Computed values

[DFT-HSE06] N on Si's site near the interface of SiO2 on Si(001) (model 2), 0.8 Å into the amorphous SiO2 from interface 1 (remark: one site in one model; a metastable level; includes a wider rearrangement of the stack; this method missed its lab check): transition level above valence band of Si (0/-1) = 0.10 eV